Formula  Space group  Functional  Remark  Formation energy [eV atom⁻¹]
AuInSb₂  P4/mmm  PBEsol  -  0.10
Li₃AgCl₄  I-42m  r2SCAN  -  -1.70
Be₃Hg₃S₄Se₂  P3m1  r2SCAN  -  -0.52
MgMn₃OTe₃  C2  r2SCAN  -  -0.85
FeRhSi₂  P4/mmm  PBEsol  -  -0.56
Ti₂NbSb  P4/mmm  HSE06  doubtful: it includes the strain energy of another functional's geometry  -0.42
MnFeB₂  Imm2  HSE06  doubtful: a missing or small moment may come from starting with too little spin, or none  0.50
yttrium(III) selenide  P-3m1  HSE06  -  -2.01
Ag₂ScF₅  Immm  optPBE-vdW  -  -2.63
Au3InSb  P-6m2  MACE-MPA-0 (machine-learned potential)  -  -0.03
Cu₂Bi₂O₂SSe  P4mm  LDA  -  -0.80
B₅N₃PAs  Imm2  r2SCAN  -  -0.34
Ca₂GeSe₄  Ama2  optB88-vdW  doubtful: it includes the strain energy of another functional's geometry  -1.28
AuCu₂Zn  Pmmm  PET-MAD-S 1.6 (machine-learned potential)  -  -0.09
Hf₃NiIr₂Cu₃Al₃  Imm2  r2SCAN+rVV10  -  -0.64
BaIrCuZn  R3m  HSE06  -  -0.20
Y₃AuNiCuAl₃  P-6  r2SCAN  -  -0.68
ordered Hf₀.₅Zr₀.₅Br₄  P2  LDA  doubtful: it includes the strain energy of another functional's geometry  -1.71
Ca₄MgZnO₆  C2/m  HSE06  -  -2.64
La6N4SeS  C2/m  LDA  -  -1.81
SrLaAg2Sn2  P-3m1  vdW-DF-cx  -  -0.59
BaGe₂Te₃  P-3m1  MS-B86bl  -  -0.55
Sn₂HfS₂Se₄  P3m1  optB88-vdW  -  -0.77
NaCdP  P-6m2  WC  -  -0.24